Within rev-vdW-DF2+SOC, a N2 Sb1 U2(11-20) slab (P-3m1) (film thickness 5.7 Å) is found to have a work function of 3.62 eV. The (0001) surface of Ni3Au2In2 (R-3m) (20.0 Å film) was studied in DFT-HSE06, where its work function equals 4.49 eV. Within r2SCAN+SOC, a Ge3 Ir2 Ti3(10-10) slab (P-62m) (film thickness 12.2 Å) is found to have a work function of 4.64 eV. Within rVV10, Ba incorporated on the Rb sublattice (Ba_Rb) in Cu2 Rb2 S4 Zr1 (P-1) (1/6 substitution) (remark: doubtful: it includes the strain energy of another functional's geometry) is found to have a substitution energy E_sub of -0.95 eV.